First-principles data

1. (010)-oriented double perovskite Sc2MnNiO6 surface, 5.3 Å thick: HSE06 (remark: not the ground state) calculated band gap E_g 2.92 eV
2. (100)-oriented Ca3Hf2TaN6 surface in C2/m, 6.9 Å thick: HSE06 calculated band gap E_g 0.00 eV
3. (10-10)-oriented PdNiCu2 surface in R-3m, 6.0 Å thick: WC calculated band gap E_g 0.00 eV
4. PbCd3Se2Te2 in Amm2, (010) surface, 15.1 Å film: PBEsol calculated band gap E_g 1.34 eV
5. FeIn2Se4 in I-42m: HSE06 calculated band gap E_g 1.40 eV
6. Hf2TlC in P63/mmc, (10-10) surface, 14.3 Å film: PBEsol calculated band gap E_g 0.00 eV
7. (100)-oriented Ta4Mo surface in I4/m, 10.9 Å thick: r2SCAN+D3(BJ) calculated band gap E_g 0.00 eV
8. Sr2PdAg, (110) film, about 13 Å thick: HSE06 calculated band gap E_g 0.00 eV
9. (100)-oriented HfPtPdCu surface in I-4m2, 9.9 Å thick: LDA calculated band gap E_g 0.00 eV
10. (11-20)-oriented TaMoN2 surface in P-3m1, 8.6 Å thick: mBEEF calculated band gap E_g 0.00 eV
11. MgSnO3 in R3c, (11-20) surface, 5.3 Å film: TASK calculated band gap E_g 2.89 eV [measured: MgSnO3 (phase not stated): optical gap 3.38 eV (film, direct allowed, spray-deposited from 1:1 Mg:Sn solution, annealed at 500 C, Tauc plot)]
12. (110)-oriented Hf2Zr3C2N3 surface in I4/mmm, 4.6 Å thick: r²SCAN calculated band gap E_g 0.00 eV